{"compound": "wurtzite GaN", "system": "N vacancy, net magnetization 1 μB (q = +2), 0 μB (q = +1)", "method": "HSE06", "remark": "one charge is never the lowest (negative U); such values missed their lab check", "emission width at 0 K (electron capture at charge +2) [eV]": 0.41}
{"compound": "4H-SiC", "system": "Be substitutional on Si, at the h site of Si, total magnetic moment 1 μ_B for q = -1 and 0 μ_B for q = -2", "method": "HSE06", "remark": "such values missed their lab check", "emission width at 0 K (electron capture at charge -1) [eV]": 0.53}